DFT results

compound & space group & theory & result \\
\hline
HoIrGe2 & Immm & r2SCAN & √⟨u_a²⟩ of Ge at 298 K 0.091 angstrom; root-mean-square displacement of germanium atoms along b at 298 K 0.069 angstrom; u_rms,∥c(Ge, 298 K) 0.077 angstrom \\
VMgSrF6 & P-31c, no. 163 & r2SCAN+U & u_rms,∥c(Sr, 298 K) 0.082 angstrom; rms vibrational amplitude of strontium in a direction perpendicular to c at 298 K 0.099 angstrom; u_rms,∥c(Mg, 298 K) 0.106 angstrom; rms vibrational amplitude of magnesium in a direction perpendicular to c at 298 K 0.088 angstrom; u_rms,∥c(V, 298 K) 0.102 angstrom; rms vibrational amplitude of vanadium in a direction perpendicular to c at 298 K 0.084 angstrom \\
V2ZrCaO8 & I-4m2, no. 119 & r2SCAN & u_rms,∥c(O, 298 K) 0.088 angstrom; rms vibrational amplitude of oxygen in a direction perpendicular to c at 298 K 0.100 angstrom \\
Hg3Cs2Se4 & Ibam, no. 72 & r2SCAN+rVV10 & √⟨u_a²⟩ of Se at 298 K 0.152 angstrom; root-mean-square displacement of selenium atoms along b at 298 K 0.149 angstrom; u_rms,∥c(Se, 298 K) 0.149 angstrom \\
Ba3B6O13H2 & Pc, no. 7 & r2SCAN & √⟨u_a²⟩ of B at 298 K 0.080 angstrom; root-mean-square displacement of boron atoms along b at 298 K 0.081 angstrom; u_rms,∥c(B, 298 K) 0.085 angstrom; √⟨u_a²⟩ of O at 298 K 0.103 angstrom; root-mean-square displacement of oxygen atoms along b at 298 K 0.093 angstrom; u_rms,∥c(O, 298 K) 0.100 angstrom \\
Rb3BAs2 & C2/c & r2SCAN+rVV10 & √⟨u_a²⟩ of Rb at 298 K 0.188 angstrom; root-mean-square displacement of rubidium atoms along b at 298 K 0.168 angstrom; u_rms,∥c(Rb, 298 K) 0.175 angstrom; √⟨u_a²⟩ of B at 298 K 0.138 angstrom; root-mean-square displacement of boron atoms along b at 298 K 0.140 angstrom; u_rms,∥c(B, 298 K) 0.135 angstrom \\
MnN4H8Cl2 & C2/m, no. 12 & r2SCAN+rVV10 & √⟨u_a²⟩ of H at 298 K 0.221 angstrom; root-mean-square displacement of hydrogen atoms along b at 298 K 0.218 angstrom; u_rms,∥c(H, 298 K) 0.184 angstrom; √⟨u_a²⟩ of Cl at 298 K 0.125 angstrom; root-mean-square displacement of chlorine atoms along b at 298 K 0.147 angstrom; u_rms,∥c(Cl, 298 K) 0.144 angstrom \\
AuAgP3 & C2/m, no. 12 & r2SCAN & √⟨u_a²⟩ of Ag at 298 K 0.131 angstrom; root-mean-square displacement of silver atoms along b at 298 K 0.133 angstrom; u_rms,∥c(Ag, 298 K) 0.165 angstrom; √⟨u_a²⟩ of Au at 298 K 0.088 angstrom; root-mean-square displacement of gold atoms along b at 298 K 0.122 angstrom; u_rms,∥c(Au, 298 K) 0.113 angstrom \\
SrMgNiP2O8 & P-1, no. 2 & r2SCAN+U & √⟨u_a²⟩ of Ni at 298 K 0.074 angstrom; root-mean-square displacement of nickel atoms along b at 298 K 0.079 angstrom; u_rms,∥c(Ni, 298 K) 0.074 angstrom; √⟨u_a²⟩ of P at 298 K 0.064 angstrom; root-mean-square displacement of phosphorus atoms along b at 298 K 0.078 angstrom; u_rms,∥c(P, 298 K) 0.072 angstrom \\
ZnMnLa2As2O2 & P-4m2, no. 115 & r2SCAN & u_rms,∥c(As, 298 K) 0.087 angstrom; rms vibrational amplitude of arsenic in a direction perpendicular to c at 298 K 0.089 angstrom; u_rms,∥c(O, 298 K) 0.097 angstrom; rms vibrational amplitude of oxygen in a direction perpendicular to c at 298 K 0.077 angstrom \\
TaAgCs2S4 & Fddd, no. 70 & r2SCAN+rVV10 & √⟨u_a²⟩ of Ta at 298 K 0.100 angstrom; root-mean-square displacement of tantalum atoms along b at 298 K 0.133 angstrom; u_rms,∥c(Ta, 298 K) 0.138 angstrom; √⟨u_a²⟩ of S at 298 K 0.133 angstrom; root-mean-square displacement of sulfur atoms along b at 298 K 0.166 angstrom; u_rms,∥c(S, 298 K) 0.168 angstrom \\
CrCoCu2O4 & P-3m1, no. 164 & r2SCAN+U & u_rms,∥c(O, 298 K) 0.060 angstrom; rms vibrational amplitude of oxygen in a direction perpendicular to c at 298 K 0.067 angstrom \\
hcp Ni & P63/mmc, no. 194 & r2SCAN & u_rms,∥c(Ni, 298 K) 0.072 angstrom; rms vibrational amplitude of nickel in a direction perpendicular to c at 298 K 0.068 angstrom \\
Mn3B7O13F & R3c & r2SCAN+U & u_rms,∥c(Mn, 298 K) 0.083 angstrom; rms vibrational amplitude of manganese in a direction perpendicular to c at 298 K 0.075 angstrom; u_rms,∥c(B, 298 K) 0.067 angstrom; rms vibrational amplitude of boron in a direction perpendicular to c at 298 K 0.061 angstrom; u_rms,∥c(O, 298 K) 0.072 angstrom; rms vibrational amplitude of oxygen in a direction perpendicular to c at 298 K 0.066 angstrom \\
Y2O2CN2 & P63/mmc, no. 194 & r2SCAN & u_rms,∥c(Y, 298 K) 0.069 angstrom; rms vibrational amplitude of yttrium in a direction perpendicular to c at 298 K 0.070 angstrom; u_rms,∥c(C, 298 K) 0.074 angstrom; rms vibrational amplitude of carbon in a direction perpendicular to c at 298 K 0.089 angstrom; u_rms,∥c(O, 298 K) 0.080 angstrom; rms vibrational amplitude of oxygen in a direction perpendicular to c at 298 K 0.079 angstrom \\
NbZrO4F & P2221, no. 17 & r2SCAN & √⟨u_a²⟩ of Zr at 298 K 0.059 angstrom; root-mean-square displacement of zirconium atoms along b at 298 K 0.063 angstrom; u_rms,∥c(Zr, 298 K) 0.076 angstrom; √⟨u_a²⟩ of Nb at 298 K 0.073 angstrom; root-mean-square displacement of niobium atoms along b at 298 K 0.060 angstrom; u_rms,∥c(Nb, 298 K) 0.059 angstrom \\